Calculated properties

Task: estimate the DD-RSH-CAM result for Ti_i in rhombohedral FOY.
Answer: Ti–O nearest-neighbour bond length for charge +4 1.80 angstrom, Ti–O nearest-neighbour bond length for charge +3 2.00 angstrom, Ti–O nearest-neighbour bond length for charge +2 2.17 angstrom, Ti–F nearest-neighbour bond length for charge +1 2.22 angstrom and Ti–O nearest-neighbour bond length for charge 0 2.29 angstrom

Q: What does HSE06 give for Ti_Zn in wurtzite OZn?
A: The Ti–O nearest-neighbour bond length for charge +2 is 1.82 angstrom and the distance of the Ti atom from the lattice site, charge +2 is 0.01 angstrom.

Task: estimate the r2SCAN result for Ti on Hf's site in monoclinic HfO2 in P21/c.
Answer: Ti–O nearest-neighbour bond length for charge -2 2.12 angstrom and distance of the Ti atom from the lattice site, charge -2 0.05 angstrom